Ti6Fe5Rh (Cmmm) | r2SCAN | magnetisation 0.088 T | spin polarisation at Fermi level 49 %